Calculated properties

- W(110) (clean surface), surface W atom (bonded to 10 W, and to 2 Si of the adsorbate; 0.1 Å above the adsorbate-free surface's top heavy atom) beside intact adsorbed Si2H6, adsorbed at an areal density of 0.88/nm²: PBEsol ΔSCF on r2SCAN+rVV10 geometries (remark: its lab check passed, but had no case like this; partly dissociated, with a bond stretched by over 18%; at best metastable, as a reacted form is lower) W 4f7/2 core-level binding energy (CLBE, Fermi-level reference, aligned to one measured peak) 31.14 eV, W 4f7/2 binding energy shift relative to the substrate peak -0.26 eV